First-principles data

crystal & space group & functional & result \\
\hline
Zr$_3$PbO$_8$ & #121 & r2SCAN & mean Bader basin volume (Pb) 13.2 Å³; mean Bader basin volume (Zr) 10.0 Å³; mean Bader basin volume (O) 12.2 Å³ \\
ZnAu$_2$Ag$_2$Cu & #26 & r2SCAN & states at the Fermi level 0.23 per eV per atom \\
Cu2GaAlSe4 & I-42m & r2SCAN & quadrupole coupling size (Ga) 4.78 MHz; highest NQR line (Ga) 2.39 MHz; field gradient Vzz (Al) 0.32 ×10²¹ V/m²; field gradient's asymmetry (Al) 0.00; quadrupole coupling size (Al) 1.15 MHz; highest NQR line (Al) 0.345 MHz \\
Zn$_3$ZrY$_2$ & #164 & r2SCAN & mean Bader charge (Y) 1.47 e; mean Bader charge (Zr) 0.94 e; mean Bader charge (Zn) -1.29 e \\